{"formula": "diamond-cubic Ge", "sg": "Fd-3m", "case": "C on Ge's site next to interstitial H, at the measured lattice, charge 0, spin 1/2, about C3v symmetry, nucleus: Ge with 4 Ge at 2.41 to 2.45 Å, 2.41 Å from the atom with the most spin, mean of 3 alike", "xc": "r²SCAN on HSE06 geometries", "remark": "the isotropic part lacks core polarization", "isotropic hyperfine coupling A_iso of the ⁷³Ge nucleus [MHz]": 0.95, "⁷³Ge dipolar hyperfine constant T (A∥ = a_iso + 2T) [MHz]": -0.74}
{"formula": "Be-doped polar orthorhombic ZrO2 (Pca2₁) with Be on 3.12% of cation sites and charge-compensating vacancies on 1.56% of O sites", "case": "polar-phase (111) in-plane lattice, ε∥ = +2%, this phase in its lowest-energy epitaxial orientation, single quasirandom Zr31BeO63 supercell", "xc": "PBEsol", "remark": "not checked against measurements", "shortest lattice parameter of the pseudocubic cell [angstrom]": 5.087, "intermediate pseudocubic lattice parameter [angstrom]": 5.109, "largest of the three pseudocubic cell lengths [angstrom]": 5.297}
{"formula": "a regular Si-O bond near the interface of SiO2 on the polar faces of GaN", "case": "1.3 Å into the amorphous SiO2 from interface 1, the Ga face, (0001), of GaN against SiO2, total charge 0, reaction: Si-O + NH3 → Si-NH2 + H-O", "xc": "r2SCAN", "remark": "one path at one site in one model; not checked against measurements", "forward energy barrier [eV]": 3.36, "reverse activation energy [eV]": 2.99, "reaction energy [eV]": 0.37}
{"formula": "surface reaction HCHO_ads → HCO_ads + H_ads on Mo(110) with 8.9 × 10¹⁴ cm⁻² of preadsorbed Cl", "case": "A = 1.12 nm²", "xc": "optB88-vdW//rev-vdW-DF2", "remark": "not checked against measurements; the layer rearranges into a higher form than its reference, and a lower one may exist", "energy of reaction with all species adsorbed separately [eV]": -0.02}
{"formula": "TS2 of the OH⁻-mediated Si-Si bond cleavage in water for the silicon model cluster Si(SiH3)F2-SiH3", "case": "no further explicit waters, etchant at 1 mol/L, associative path; at this point: Si-Si breaks", "xc": "B3LYP-D4/C-PCM", "Si–Si distance to the leaving group [angstrom]": 3.398, "magnitude of the imaginary wavenumber [cm⁻¹]": 91}
{"formula": "hafnon (hafnium silicate)", "case": "Ti_Hf, -2 charge state, spin-1, near-Cs symmetry", "xc": "PBEsol on HSE06 geometries", "total spin-up minus spin-down population of the Hf atoms [electrons]": 0.13, "total spin-up minus spin-down population of the O atoms [electrons]": 0.25, "total spin-up minus spin-down population of the Si atoms [electrons]": 0.03, "total spin-up minus spin-down population of the Ti atoms [electrons]": 1.58}
{"formula": "cubic zinc selenide", "case": "V_Zn, total spin moment of 1 μB in the +1 charge state and 0 μB in the 0 charge state", "xc": "HSE06", "remark": "the same atoms are lower as another defect; from an extrapolated curve; such barriers missed their lab check, and real ones can be far lower", "classical hole capture barrier at charge 0 from the configuration coordinate diagram [eV]": 0.03, "Marcus barrier for hole capture in charge state 0 [eV]": 0.04}
{"formula": "near-interfacial O_i defect in an a-Al2O3/a-InGa3Zn2O8 stack", "case": "2.2 Å into the amorphous InGa3Zn2O8 from interface 1, bonded to 1 Al + 1 In + 1 Zn at charge +2, bonded to 2 Al + 1 Ga + 1 Zn at charge -2, Fermi level at the VBM of amorphous InGa3Zn2O8, against O2 molecules", "xc": "r2SCAN", "remark": "one site in one model; includes a wider rearrangement of the stack; not converged with the cell's size; not checked against measurements", "formation energy, charge state 0 [eV]": 0.63}
{"formula": "chlorine interfacial diffusion at the coincidence-lattice interface of Cu(111) against N-terminated WC-type TaN(0001)", "case": "4:3 surface unit cells, twist angle 30°, in-plane strain in TaN of -0.6% and -0.6%", "xc": "PBEsol", "remark": "the same calculation in r2SCAN missed its lab check; an idealized interface", "migration energy of the Cl–vacancy pair on Cu sites along [-101] [eV]": 0.88, "migration energy of the Cl–vacancy pair on Cu sites along [1-21] [eV]": 0.88}
{"formula": "Al(C2H5)3 adsorbed on Al-terminated γ-TiAl(110) precovered with 2.9 CH3CH(CH3)O per nm²", "case": "A = 1.37 nm²", "xc": "optB88-vdW//rev-vdW-DF2", "remark": "the same calculation in rev-vdW-DF2 missed its lab check on clean surfaces; it may split as it lands", "chemisorption or physisorption energy (negative if bound) [eV]": -1.26}
{"formula": "cubic boron arsenide", "case": "H_i-Si_As associate, charge 0, Cs symmetry, local vibrational mode: the highest of 9, mainly a stretch of B-H", "xc": "RPBE at r²SCAN's lattice", "remark": "rough, as the stretch pulls hard on its neighbours", "vibrational wavenumber in the harmonic approximation using a cell with 64 sites and a single k point [cm⁻¹]": 2537}
{"formula": "monoclinic hafnium oxide", "sg": "No. 14", "case": "W_Hf-Sr_Hf associate, charge +1, spin 1/2, about C1 symmetry, nucleus: W with 7 O at 1.80 to 2.24 Å, part of the defect, 3.87 Å from the atom with the most spin", "xc": "r²SCAN on HSE06 geometries", "remark": "this charge is never the stable one", "atomic spin population (Voronoi partitioning) [electrons]": -0.001}